Simulation summary

[PBEsol ΔSCF on r2SCAN geometries] baddeleyite-type hafnia, defect pair of zirconium substituting for hafnium and a nitrogen interstitial defect, charge +3, atom: O with 1 N at 1.44 Å and 3 Hf at 2.24 to 2.60 Å, 1.4 Å from the defect (remark: such values missed their lab check): O 1s core-level shift relative to the same site in the perfect crystal = 2.34 eV, O 1s core-level binding energy shift relative to the average over O sites in the perfect crystal = 2.58 eV
[HSE] B1 magnesia, lithium substituting for magnesium, charge +1, spin 1, about Cs symmetry, nucleus: O with 5 Mg at 2.07 to 2.15 Å and 1 Li at 2.15 Å, 2.94 Å from the atom with the most spin (remark: HSE06, which gave the structure, may spread the hole too far): a_iso(¹⁷O) = -8.85 MHz, axial component of the ¹⁷O hyperfine tensor, (A∥ − A_iso)/2 = -15.1 MHz, eQV_zz/h at the ¹⁷O nucleus = -3.68 MHz, asymmetry parameter η = 0.13, net spin within the atom's Voronoi cell = 0.207 electrons, local s-channel spin population (PAW-sphere projection) = 0.004 electrons
[LAK on r2SCAN geometries] a-In–Ga–Zn–O with cation ratio In:Ga:Zn = 3:1:1, In atom (bonded to 5 O at 2.04 to 2.20 Å), defect-free, quenched sample 6 (remark: such values missed their lab check, which had only other elements; a learned potential made the glass): indium-115 quadrupolar coupling C_Q = 318 MHz
[LAK on r2SCAN geometries] a-In–Ga–Zn–O with cation ratio In:Ga:Zn = 5:1:6, In atom (bonded to 6 O; 3.99 Å from the defect) at an O vacancy holding one H (charge -1; as H on metal; the missing O was bonded to 2 In and 2 Zn; nearest metals Zn at 1.8 Å, In at 1.9 Å, In at 1.9 Å, Zn at 2.5 Å and Zn at 3.1 Å) (remark: such values missed their lab check, which had only other elements; a learned potential made the glass; the structure isn't a minimum in HSE06; metals trap two of the electrons, and in HSE06 such forms are almost never as stable as charge +1): indium-115 quadrupolar coupling C_Q = -145 MHz
[r2SCAN+rVV10 on rev-vdW-DF2 geometries] bare Rh(111), ordered monolayer of the phosphonic acid C11H25O4P (R-PO(OH)2 → RPO3H* + ½ H2, R = 11-hydroxyundecyl), 3.22 molecules per nm², 1 per cell (remark: this kind of calculation missed its lab check; such changes were mostly too negative): work-function modification Δϕ due to the coating = -0.90 eV
[LAK on r2SCAN geometries] a-In–Ga–Zn–O with cation ratio In:Ga:Zn = 2:1:3, In atom (bonded to 6 O at 2.08 to 2.30 Å), defect-free, quenched sample 6 (remark: such values missed their lab check, which had only other elements; a learned potential made the glass): indium-115 quadrupolar coupling C_Q = -245 MHz
[GGA-PBEsol] polar o-Hf0.5Zr0.5O2 with 3.12% of the cations replaced by Sr and 1.56% of the O sites left vacant as compensation, clamped to the polar phase's (111) plane at 0% biaxial strain, in its own lowest orientation, one quasi-random Zr16Hf15SrO63 cell (remark: not checked against measurements): min(apc, bpc, cpc) = 5.043 Å, intermediate pseudocubic lattice parameter = 5.079 Å, longest pseudocubic lattice parameter = 5.251 Å
[r²SCAN] molybdenum in #229, decohesion at a (100) layer of tantalum atoms substituting for molybdenum, 2.52 Ta per nm² or 1 per 4 primitive cells of the plane, neutral cell, cut between atomic planes 1.58 Å apart, with Ta in the crystal before cleaving (remark: may be of another magnetic state; r2SCAN probably overstates the clean faces' magnetism): Ta Bader charge = 0.58 e, shortest tantalum-molybdenum distance = 2.749 Å, expansion perpendicular to the sheet = 0.03 Å